Calculated properties

Ca2AuAg in Fm-3m, No. 225, neutral vacant silver site (Va_Ag), relative to the pure elements, supercell of 32 atoms by HSE06 (remark: doubtful: it includes the strain energy of another functional's geometry) → formation energy 0.41 eV
SnGeSe2 in P21/c, neutral Ge-on-Se antisite (next to 2 Ge and 1 Sn), 32-atom cell, from the pure elements by BEEF-vdW (remark: doubtful: it includes the strain energy of another functional's geometry) → formation energy 2.12 eV
FeIrRhPd in P4mm, No. 99, neutral vacant iron site (Va_Fe), relative to the pure elements, supercell of 32 atoms by PBEsol → formation energy 1.72 eV
YIn3N4 in Pm-3m, No. 221, neutral antisite indium on the yttrium sublattice (In_Y), relative to the pure elements, supercell of 32 atoms by r2SCAN → formation energy 3.71 eV